Computed values

Calculations on Tl4Ga4S3Se5 in P3m1 with PET-MAD-S 1.6+D3(BJ) (machine-learned potential) yield an average volume per atom of 26.3 Å^3/atom.
With PBE+D3, we obtain for NaLuSSe in #109 (uniaxial strain ∥ [110]: +0.5%) an average volume per atom of 22.4 Å^3/atom.